First-principles data

transition-state theory with Eckart tunneling on r²SCAN-D4//ωB97X-D3(BJ) predicts that gas-phase abstraction from MoO<sub>2</sub>F<sub>2</sub> by SiH<sub>3</sub> to form MoO<sub>2</sub>F and SiH<sub>3</sub>F (remark: not checked against measurements; a far lower saddle may exist; overstated, as the saddle lies below the reactants) has a log10 of the rate constant in cm³ molecule⁻¹ s⁻¹ (100 °C, high-pressure limit) of -12.9, a log10 of the rate constant in cm³ molecule⁻¹ s⁻¹ (200 °C, high-pressure limit) of -13.0, a log10 of the rate constant in cm³ molecule⁻¹ s⁻¹ (300 °C, high-pressure limit) of -13.1 and a log10 of the rate constant in cm³ molecule⁻¹ s⁻¹ (400 °C, high-pressure limit) of -13.1.

transition-state theory with Eckart tunneling on CCSD(T)//ωB97X-D3(BJ) predicts that the vapor-phase conversion of SiCl(CH<sub>3</sub>)<sub>3</sub> and BH<sub>3</sub> into SiHCl(CH<sub>3</sub>)<sub>2</sub> and BH<sub>2</sub>CH<sub>3</sub> by exchange of ligands (remark: not checked against measurements) has a log10 of the rate constant in cm³ molecule⁻¹ s⁻¹ (100 °C, high-pressure limit) of -22.7, a log10 of the rate constant in cm³ molecule⁻¹ s⁻¹ (200 °C, high-pressure limit) of -20.8, a log10 of the rate constant in cm³ molecule⁻¹ s⁻¹ (300 °C, high-pressure limit) of -19.6 and a log10 of the rate constant in cm³ molecule⁻¹ s⁻¹ (400 °C, high-pressure limit) of -18.7.

transition-state theory with Eckart tunneling on CCSD(T)//ωB97X-D3(BJ) gives the gas-phase ligand exchange CuCl + SiH2Cl2 → CuH + SiHCl3 (remark: not checked against measurements; its basis overbinds saddles with such heavy atoms, so the barrier is probably too low) a log10 of the rate constant in cm³ molecule⁻¹ s⁻¹ (100 °C, high-pressure limit) of -15.9, a log10 of the rate constant in cm³ molecule⁻¹ s⁻¹ (200 °C, high-pressure limit) of -15.3, a log10 of the rate constant in cm³ molecule⁻¹ s⁻¹ (300 °C, high-pressure limit) of -14.9 and a log10 of the rate constant in cm³ molecule⁻¹ s⁻¹ (400 °C, high-pressure limit) of -14.6.

transition-state theory with Eckart tunneling on PBE0-D3(BJ)//ωB97X-D3(BJ) gives the gas-phase oxidative-addition pathway from W(CO)<sub>5</sub> + NH<sub>3</sub> to WH(NH<sub>2</sub>)(CO)<sub>5</sub> (remark: the same calculation in ωB97M-V missed its lab check on rates; may be far slower at low pressure; the pair may be trapped as a complex) a log10 of the rate constant in cm³ molecule⁻¹ s⁻¹ (100 °C, high-pressure limit) of -25.0, a log10 of the rate constant in cm³ molecule⁻¹ s⁻¹ (200 °C, high-pressure limit) of -22.5, a log10 of the rate constant in cm³ molecule⁻¹ s⁻¹ (300 °C, high-pressure limit) of -20.8 and a log10 of the rate constant in cm³ molecule⁻¹ s⁻¹ (400 °C, high-pressure limit) of -19.5.

transition-state theory with Eckart tunneling on PW6B95-D3(BJ)//ωB97X-D3(BJ) gives the gas-phase addition MoOCl3 + H2O → Mo(OH)2Cl3 (remark: not checked against measurements; may be far slower at low pressure) a log10 of the rate constant in cm³ molecule⁻¹ s⁻¹ (100 °C, high-pressure limit) of -24.5, a log10 of the rate constant in cm³ molecule⁻¹ s⁻¹ (200 °C, high-pressure limit) of -22.4, a log10 of the rate constant in cm³ molecule⁻¹ s⁻¹ (300 °C, high-pressure limit) of -21.0 and a log10 of the rate constant in cm³ molecule⁻¹ s⁻¹ (400 °C, high-pressure limit) of -19.9.

transition-state theory with Eckart tunneling on CCSD(T)//ωB97X-D3(BJ) predicts that NbF5 + (CH3)2NNH2 → Nb(CH3N(CH3)NH)F4 + HF (protonolysis, gas phase) (remark: the same calculation in ωB97M-V missed its lab check on rates; the pair may be trapped as a complex; its basis overbinds saddles with such heavy atoms, so the barrier is probably too low) has a log10 of the rate constant in cm³ molecule⁻¹ s⁻¹ (100 °C, high-pressure limit) of -14.2, a log10 of the rate constant in cm³ molecule⁻¹ s⁻¹ (200 °C, high-pressure limit) of -14.4, a log10 of the rate constant in cm³ molecule⁻¹ s⁻¹ (300 °C, high-pressure limit) of -14.5 and a log10 of the rate constant in cm³ molecule⁻¹ s⁻¹ (400 °C, high-pressure limit) of -14.5.

transition-state theory with Eckart tunneling on PW6B95-D3(BJ)//ωB97X-D3(BJ) gives the vapor-phase conversion of Rh(CH<sub>2</sub>CHCH<sub>2</sub>)(CO)<sub>2</sub> and BH<sub>3</sub> into RhH(CO)<sub>2</sub> and BH<sub>2</sub>CH<sub>2</sub>CHCH<sub>2</sub> by exchange of ligands (remark: not checked against measurements; in ωB97M-V at 300 °C it's limited by the products' separation, so only an upper bound; overstated, as the saddle lies below the reactants) a log10 of the rate constant in cm³ molecule⁻¹ s⁻¹ (100 °C, high-pressure limit) of -19.3, a log10 of the rate constant in cm³ molecule⁻¹ s⁻¹ (200 °C, high-pressure limit) of -16.6, a log10 of the rate constant in cm³ molecule⁻¹ s⁻¹ (300 °C, high-pressure limit) of -14.8 and a log10 of the rate constant in cm³ molecule⁻¹ s⁻¹ (400 °C, high-pressure limit) of -13.6.

transition-state theory with Eckart tunneling on ωB97M-V//ωB97X-D3(BJ) predicts that the gas-phase reaction MoCl5 + Si(OH)2(OSiH3)2 → Mo(OSi(OH)(OSiH3)2)Cl4 + HCl (second reactant: a molecular model of a geminal silanol; surface modeled: silica) (remark: not checked against measurements) has a log10 of the rate constant in cm³ molecule⁻¹ s⁻¹ (100 °C, high-pressure limit) of -16.8, a log10 of the rate constant in cm³ molecule⁻¹ s⁻¹ (200 °C, high-pressure limit) of -16.8, a log10 of the rate constant in cm³ molecule⁻¹ s⁻¹ (300 °C, high-pressure limit) of -16.8 and a log10 of the rate constant in cm³ molecule⁻¹ s⁻¹ (400 °C, high-pressure limit) of -16.8.

transition-state theory with Eckart tunneling on r²SCAN-D4//ωB97X-D3(BJ) predicts that the gas-phase reaction HCl + Si(OH)(OSiH3)3 → H2O + SiCl(OSiH3)3 (second reactant: a molecular model of a lone silanol; surface modeled: silica) (remark: not checked against measurements) has a log10 of the rate constant in cm³ molecule⁻¹ s⁻¹ (100 °C, high-pressure limit) of -26.5, a log10 of the rate constant in cm³ molecule⁻¹ s⁻¹ (200 °C, high-pressure limit) of -24.0, a log10 of the rate constant in cm³ molecule⁻¹ s⁻¹ (300 °C, high-pressure limit) of -22.3 and a log10 of the rate constant in cm³ molecule⁻¹ s⁻¹ (400 °C, high-pressure limit) of -21.1.

transition-state theory with Eckart tunneling on r²SCAN-D4//ωB97X-D3(BJ) predicts that the gas-phase reaction CH3CH2OH + Si(OH)3(Si(OH)3) → SiH(OH)3 + Si(OH)3(OCH2CH3) (second reactant: a molecular model of an oxygen vacancy, which is an Si-Si bond; surface modeled: silica) (remark: not checked against measurements) has a log10 of the rate constant in cm³ molecule⁻¹ s⁻¹ (100 °C, high-pressure limit) of -28.9, a log10 of the rate constant in cm³ molecule⁻¹ s⁻¹ (200 °C, high-pressure limit) of -26.2, a log10 of the rate constant in cm³ molecule⁻¹ s⁻¹ (300 °C, high-pressure limit) of -24.4 and a log10 of the rate constant in cm³ molecule⁻¹ s⁻¹ (400 °C, high-pressure limit) of -23.1.

transition-state theory with Eckart tunneling on PBE0-D3(BJ)//ωB97X-D3(BJ) gives the gas-phase abstraction Ni(acac)2 + H → Ni(CH3C(O)CHC(CH2)O)(acac) + H2 (acac: acetylacetonate) (remark: not checked against measurements; a ground state's spin is unsure) a log10 of the rate constant in cm³ molecule⁻¹ s⁻¹ (100 °C, high-pressure limit) of -12.9, a log10 of the rate constant in cm³ molecule⁻¹ s⁻¹ (200 °C, high-pressure limit) of -12.5, a log10 of the rate constant in cm³ molecule⁻¹ s⁻¹ (300 °C, high-pressure limit) of -12.2 and a log10 of the rate constant in cm³ molecule⁻¹ s⁻¹ (400 °C, high-pressure limit) of -12.0.

transition-state theory with Eckart tunneling on PW6B95-D3(BJ)//ωB97X-D3(BJ) gives the gas-phase reaction Al(CH3CH(CH3)O)(CH3)2 + B(OH)(OSiH3)2 → Al(OB(OSiH3)2)(CH3CH(CH3)O)(CH3) + CH4 (second reactant: a molecular model of boron's hydroxyl; surface modeled: silica) (remark: not checked against measurements; overstated, as the saddle lies below the reactants) a log10 of the rate constant in cm³ molecule⁻¹ s⁻¹ (100 °C, high-pressure limit) of -15.5, a log10 of the rate constant in cm³ molecule⁻¹ s⁻¹ (200 °C, high-pressure limit) of -15.9, a log10 of the rate constant in cm³ molecule⁻¹ s⁻¹ (300 °C, high-pressure limit) of -16.1 and a log10 of the rate constant in cm³ molecule⁻¹ s⁻¹ (400 °C, high-pressure limit) of -16.2.